formula  symmetry  functional  result
SnBe<sub>2</sub>SiP<sub>4</sub>  I-4, no. 82  r2SCAN+rVV10  magnetic moment per atom 0.0 μB/atom
L12 Fe<sub>3</sub>Ge  -  r2SCAN+rVV10, from the optical spectrum  ħω_p (Drude) 5.40 eV